DFT results

CuAl (C2/m), interstitial N next to a vacancy of Cu, vacancy on the 4i Cu site whose nearest neighbor is Al at 2.49 Å, cell with β = 125° / r2SCAN meta-GGA / relaxation volume (240-site supercell) 2.2 Å³ / distance from the defect atom to the nearest Al atom 1.83 Å / distance from the N defect atom to the center of the vacant site 1.60 Å / Bader charge of the N defect atom -2.28 e
β-silicon nitride (P6_3/m, #176), nitrogen-site vacancy adjacent to germanium incorporated on the silicon sublattice, in its lowest form at each charge / DD-r²SCAN (remark: not checked against measurements) / relaxation volume (charge 0) 1.1 Å³
HfZrO4 (HZO) (Pc, #7), tungsten incorporated on the hafnium sublattice adjacent to aluminum incorporated on the hafnium sublattice, an ordered alloy, in its lowest form at each charge / r2SCAN meta-GGA (remark: not checked against measurements) / relaxation volume (charge -1, Fermi level at the valence band top) -4.8 Å³ / relaxation volume (charge -1, Fermi level at the conduction band bottom) -6.8 Å³
monoclinic hafnium oxide, tungsten incorporated on the hafnium sublattice adjacent to carbon incorporated on the oxygen sublattice, in its lowest form at each charge / DD-r²SCAN (remark: not checked against measurements) / relaxation volume (charge -2, Fermi level at the valence band top) 7.7 Å³ / relaxation volume (charge -2, Fermi level at the conduction band bottom) 5.2 Å³
zinc-blende GaSb (F-43m), vacancy of Sb, in its lowest form at each charge / DD-r²SCAN (remark: not checked against measurements) / relaxation volume (charge +1, Fermi level at the valence band top) -11.3 Å³ / relaxation volume (charge +1, Fermi level at the conduction band bottom) 11.9 Å³ / slope of the formation energy with tensile biaxial strain in the (001) plane (charge +1, Fermi level at the valence band top, minimum over orientations) 16 meV/% / slope of the formation energy with tensile biaxial strain in the (001) plane (charge +1, Fermi level at the valence band top, maximum over orientations) 102 meV/% / slope of the formation energy with tensile strain under uniaxial stress along [110] (charge +1, Fermi level at the valence band top, minimum over orientations) -10 meV/% / slope of the formation energy with tensile strain under uniaxial stress along [110] (charge +1, Fermi level at the valence band top, maximum over orientations) 109 meV/%
theta-alumina, nitrogen incorporated on the oxygen sublattice adjacent to gallium incorporated on the aluminum sublattice, in its lowest form at each charge / HSE06 hybrid DFT (remark: not checked against measurements) / relaxation volume (charge -1, Fermi level at the valence band top) 6.0 Å³ / relaxation volume (charge -1, Fermi level at the conduction band bottom) -1.2 Å³ / slope of the formation energy with tensile biaxial strain in the (001) plane (charge -1, Fermi level at the valence band top) -123 meV/% / slope of the formation energy with tensile strain under uniaxial stress along [100] (charge -1, Fermi level at the valence band top) -40 meV/%
C-type scandium oxide, scandium-site vacancy adjacent to titanium incorporated on the scandium sublattice, in the lowest form on its migration path / GGA-PBEsol (remark: a rival form or path lies close; not checked against measurements) / relaxation volume (charge -2, Fermi level at the valence band top) 1.9 Å³ / relaxation volume (charge -2, Fermi level at the conduction band bottom) -0.1 Å³
4H-silicon carbide, nitrogen incorporated on the carbon sublattice adjacent to magnesium incorporated on the silicon sublattice, in its lowest form at each charge / DD-r²SCAN (remark: not checked against measurements) / relaxation volume (charge -1, Fermi level at the valence band top) 4.4 Å³ / relaxation volume (charge -1, Fermi level at the conduction band bottom) 3.9 Å³ / slope of the formation energy with tensile biaxial strain in the (001) plane (charge -1, Fermi level at the valence band top) -109 meV/% / slope of the formation energy with tensile strain under uniaxial stress along [100] (charge -1, Fermi level at the valence band top, minimum over orientations) -49 meV/% / slope of the formation energy with tensile strain under uniaxial stress along [100] (charge -1, Fermi level at the valence band top, maximum over orientations) -33 meV/%